formula  symmetry  method  result
BaSr₃TiCoO₈  #38  PET-OMat-S (machine-learned potential)  arithmetic mean of the Voigt and Reuss shear moduli 63.21 GPa; Hill Young's modulus E_H 159.0 GPa; maximum phonon frequency at Γ (simulation cell) 726.3 cm-1; mixing enthalpy with respect to Cmmm Sr₄TiCoO₈ and Cmmm Ba₄TiCoO₈ 10.01 meV per atom; ν_VRH 0.258; polycrystalline longitudinal sound velocity 5.971 km s⁻¹
Sc₂Cr₂CSi₂  #12  SevenNet-0 (machine-learned potential)  arithmetic mean of the Voigt and Reuss shear moduli 31.75 GPa; Hill Young's modulus E_H 86.37 GPa; ν_VRH 0.360; polycrystalline longitudinal sound velocity 5.776 km s⁻¹; transverse acoustic velocity v_T in polycrystalline form 2.700 km s⁻¹; elastic Debye temperature θ_D 373.1 K
Mn-Ag-Au-Cu compound MnAg₄Au₄Cu₂  #8  MACE-MPA-0 (machine-learned potential)  arithmetic mean of the Voigt and Reuss shear moduli 28.90 GPa; Hill Young's modulus E_H 79.56 GPa; maximum phonon frequency at Γ (simulation cell) 167.8 cm-1; mixing enthalpy with respect to C2/m MnAu₈Cu₂ and C2/m MnAg₈Cu₂ -33.31 meV per atom; ν_VRH 0.377; polycrystalline longitudinal sound velocity 3.399 km s⁻¹
Ni-Cu compound Ni₇Cu₃  #12  EAM (force field)  arithmetic mean of the Voigt and Reuss shear moduli 80.82 GPa; Hill Young's modulus E_H 208.4 GPa; ν_VRH 0.289; polycrystalline longitudinal sound velocity 5.522 km s⁻¹; transverse acoustic velocity v_T in polycrystalline form 3.006 km s⁻¹; elastic Debye temperature θ_D 446.6 K
PtNiF2  R-3m  PET-OMat-S (machine-learned potential)  arithmetic mean of the Voigt and Reuss shear moduli 16.98 GPa; Hill Young's modulus E_H 43.59 GPa; single-crystal elastic constant C11 153.8 GPa; single-crystal elastic constant C12 56.97 GPa; single-crystal elastic constant C13 -1.66 GPa; single-crystal elastic constant C33 23.20 GPa
cadmium aluminum indium oxide (Cd₂AlIn₃O₈)  #166  GGA-PBEsol  arithmetic mean of the Voigt and Reuss shear moduli 51.77 GPa; Hill Young's modulus E_H 138.9 GPa; maximum phonon frequency at Γ (simulation cell) 611.8 cm-1; mixing enthalpy with respect to Fd3̄m CdIn₂O₄ and Fd3̄m CdAl₂O₄ 27.38 meV per atom; ν_VRH 0.342; polycrystalline longitudinal sound velocity 5.704 km s⁻¹
Ti-Ta-Bi compound Ti₂TaBi  #123  PET-OMAD-S (machine-learned potential)  arithmetic mean of the Voigt and Reuss shear moduli 39.61 GPa; Hill Young's modulus E_H 106.4 GPa; single-crystal elastic constant C11 155.1 GPa; single-crystal elastic constant C12 111.0 GPa; single-crystal elastic constant C13 79.98 GPa; single-crystal elastic constant C33 167.9 GPa
Ga₂Al₆P₆BiSb  #8  SevenNet-l3i5 (machine-learned potential)  arithmetic mean of the Voigt and Reuss shear moduli 30.04 GPa; Hill Young's modulus E_H 77.77 GPa; maximum phonon frequency at Γ (simulation cell) 391.3 cm-1; mixing enthalpy with respect to P3m1 GaAl₃P₃Sb and P3m1 GaAl₃P₃Bi 3.536 meV per atom; ν_VRH 0.295; polycrystalline longitudinal sound velocity 5.299 km s⁻¹
La4Pt2Pd2AsP3  Imm2  MACE-MPA-0 (machine-learned potential)  arithmetic mean of the Voigt and Reuss shear moduli 37.04 GPa; Hill Young's modulus E_H 99.17 GPa; maximum phonon frequency at Γ (simulation cell) 287.5 cm-1; mixing enthalpy with respect to P6̄m2 La₂PtPdP₂ and P6̄m2 La₂PtPdAs₂ 2.704 meV per atom; ν_VRH 0.339; polycrystalline longitudinal sound velocity 4.240 km s⁻¹
MgAgInSeS₂  #8  PET-OMat-S (machine-learned potential)  arithmetic mean of the Voigt and Reuss shear moduli 15.07 GPa; Hill Young's modulus E_H 40.96 GPa; maximum phonon frequency at Γ (simulation cell) 340.1 cm-1; mixing enthalpy with respect to Cm MgAgInSe₃ and Cm MgAgInS₃ 11.85 meV per atom; ν_VRH 0.359; polycrystalline longitudinal sound velocity 4.042 km s⁻¹
LiRuO3  R-3c  MACE-MPA-0 (machine-learned potential)  arithmetic mean of the Voigt and Reuss shear moduli 67.71 GPa; Hill Young's modulus E_H 177.6 GPa; single-crystal elastic constant C11 281.6 GPa; single-crystal elastic constant C12 121.7 GPa; single-crystal elastic constant C13 111.0 GPa; single-crystal elastic constant C33 191.5 GPa
Sr-La-Cu-Ga compound SrLaCu₂Ga₁₂  #139  SevenNet-l3i5 (machine-learned potential)  arithmetic mean of the Voigt and Reuss shear moduli 14.86 GPa; Hill Young's modulus E_H 41.39 GPa; maximum phonon frequency at Γ (simulation cell) 222.1 cm-1; mixing enthalpy with respect to P4/mmm SrCuGa₆ and P4/mmm LaCuGa₆ 0.128 meV per atom; ν_VRH 0.392; polycrystalline longitudinal sound velocity 3.626 km s⁻¹
Mg-Zr-Ti compound MgZr₂Ti  #123  EAM (force field)  arithmetic mean of the Voigt and Reuss shear moduli 32.83 GPa; Hill Young's modulus E_H 88.94 GPa; single-crystal elastic constant C11 167.6 GPa; single-crystal elastic constant C12 54.21 GPa; single-crystal elastic constant C13 87.33 GPa; single-crystal elastic constant C33 124.5 GPa
MgNbOsGa  F-43m  MACE-MPA-0 (machine-learned potential)  arithmetic mean of the Voigt and Reuss shear moduli 50.84 GPa; Hill Young's modulus E_H 140.7 GPa; single-crystal elastic constant C11 228.2 GPa; single-crystal elastic constant C12 188.3 GPa; single-crystal elastic constant C44 93.21 GPa; ν_VRH 0.384
Ag2CuSnTe4  I-42m  MACE-MPA-0 (machine-learned potential)  arithmetic mean of the Voigt and Reuss shear moduli 10.37 GPa; Hill Young's modulus E_H 28.53 GPa; single-crystal elastic constant C11 43.97 GPa; single-crystal elastic constant C12 33.25 GPa; single-crystal elastic constant C13 35.73 GPa; single-crystal elastic constant C33 49.53 GPa
Cu-Ag-Au-Al compound CuAg₄Au₃Al  #8  PET-OMat-S (machine-learned potential)  arithmetic mean of the Voigt and Reuss shear moduli 21.68 GPa; Hill Young's modulus E_H 60.88 GPa; maximum phonon frequency at Γ (simulation cell) 233.6 cm-1; mixing enthalpy with respect to Cm Ag₄Au₄Al and Cm Cu₄Ag₄Al -18.62 meV per atom; ν_VRH 0.404; polycrystalline longitudinal sound velocity 3.331 km s⁻¹